First-principles data

Calculations on PdScTeO6 (P42nm) with r2SCAN yield a mean Bader basin volume (Pd) of 12.5 Å³, a mean Bader basin volume (Sc) of 8.3 Å³, a mean Bader basin volume (Te) of 8.7 Å³ and a mean Bader basin volume (O) of 12.6 Å³. Calculations on AlCl6Rh (C2) with r2SCAN+rVV10 yield a hole density of states mass of 4.3 m_e, an effective density of valence states at 300 K of 2.2e+20 per cm³ and a distance to the next valence band of 0.13 eV. With r2SCAN, we obtain for CaNbNi10 (Pmmm) a mean Bader charge (Ca) of 1.35 e, a mean Bader charge (Nb) of 1.42 e and a mean Bader charge (Ni) of -0.28 e. Calculations on Ca2Ni2Zn (Immm) with r2SCAN yield an elastic constant (C11) of 118 GPa, an elastic constant (C12) of 64.4 GPa, an elastic constant (C13) of 34.5 GPa, an elastic constant (C22) of 104 GPa, an elastic constant (C23) of 39.5 GPa and an elastic constant (C33) of 93.5 GPa.